formula; system; functional; remark; change in work function on coating (the step in the vacuum level, with no band bending) [eV]
uncovered (110) surface of GeO2 with the rutile structure; ordered monolayer of the alcohol C12H26O (R-OH → RO* + H*, R = dodecyl, H* on a surface anion), 2.8 molecules per nm², 1 per cell; optB88-vdW on rev-vdW-DF2 geometries; "this kind of calculation missed its lab check; sensitive to the slab's thickness; such changes were mostly too negative"; -1.59